Computed values

pristine W(110), MoOCl4 adsorbed on a full inhibitor layer of butanal (bound by butanal → C4H7O* + ½ H2; 4.0 per nm²), less one molecule per cell,, slab cell with a surface area of 1.48 nm² by rev-vdW-DF2//r2SCAN+rVV10 (remark: not checked against measurements) => adsorption energy for molecular (undissociated) adsorption, negative if favorable -3.23 eV
a-TiO₂ slab with 4.1 surface OH per nm², MoO2Cl2 adsorbed on a full inhibitor layer of acetylacetone (enol) (bound by Hacac + OH* → C5H7O2* + H2O; 2.0 per nm²), less one molecule per cell,, slab cell with a surface area of 1.46 nm² by r2SCAN+rVV10 (remark: not checked against measurements; a better pose may have been missed; one patch of a glass that a learned potential made) => adsorption energy for molecular (undissociated) adsorption, negative if favorable -1.12 eV
a-SiO₂ slab with 4.1 surface OH per nm², HfCl4 adsorbed on a full inhibitor layer of 1,3-dimethylimidazol-2-ylidene (bound by IMe + H* → C5H9N2*; 0.7 per nm²), slab cell with a surface area of 1.45 nm² by r2SCAN+rVV10 (remark: not checked against measurements; includes a rearrangement of the surface; one patch of a glass that a learned potential made; the slab has a lower form) => adsorption energy for molecular (undissociated) adsorption, negative if favorable -2.37 eV
a-Si₃N₄ (4.3 NH₂/nm², 4.3 NH/nm²) after the reaction N-H* + WCl₅ → N-WCl₄* + HCl, H2 adsorbed, slab cell with a surface area of 1.16 nm² by optB88-vdW//r2SCAN+rVV10 (remark: not checked against measurements; one patch of a glass that a learned potential made; the slab has a lower form) => adsorption energy for molecular (undissociated) adsorption, negative if favorable -0.05 eV